When interstitial C in alpha-Al2O3 (R-3c) (charge +3, spin 1/2, about C1 symmetry, nucleus: Al with 6 O at 1.83 to 2.05 Å, 2.36 Å from the atom with the most spin) is calculated with hybrid DFT (HSE06) (remark: a lower, rearranged state exists), the ²⁷Al quadrupolar coupling constant is 4.71 MHz, the ηQ is 0.32, the spin density integrated over the atom's Voronoi cell is 0.004 electrons, the spin-up minus spin-down s occupation in the atom's PAW sphere is -0.001 electrons, the p-orbital spin population in the atom's PAW sphere is -0.003 electrons and the d contribution to the site's PAW-sphere spin magnetisation is 0.002 electrons.
We ran hybrid DFT (HSE06) on the C–vacancy complex (C_N–V_N) in wurtzite aluminum nitride (charge +1, spin 1/2, about Cs symmetry, nucleus: Al with 4 N at 1.87 to 1.91 Å, 2.98 Å from the atom with the most spin, mean of 2 alike) (remark: the sign means little, as η is near 1) and found that its ²⁷Al quadrupolar coupling constant is -3.04 MHz and its ηQ is 0.93.